First-principles data

compound & symmetry & case & theory & remark & result \\
\hline
Mg$_3$HgS$_2$Se$_2$ & P3m1 & - & r2SCAN meta-GGA & - & lattice constant a 4.155 Å; lattice constant c 13.50 Å \\
Al$_3$In$_2$P$_2$As$_3$ & Cm & - & PBE+D3(BJ) & doubtful: it includes the strain energy of another functional's geometry & formation energy -0.35 eV/atom \\
AuCoTi$_2$Ge$_2$ & Pmn2$_1$ & - & MACE-MPA-0 (machine-learned potential) & without LO-TO splitting & highest zone-center phonon 268 cm-1 \\
NbSiC$_2$(11$\bar{2}$0) surface & P6$_3$mc & 6.4 Å thick layer & GGA-PBE & - & theoretical band gap 0.51 eV \\